According to r²SCAN with HSE06's shift, a-Zr–Hf–O–N (21.4 at.% Zr, 14.3 at.% Hf, 50.2 at.% O and 14.1 at.% N) (remark: a learned potential made the glass) has a calculated Tauc gap of 3.61 eV and a refractive index at 633 nm of 2.362.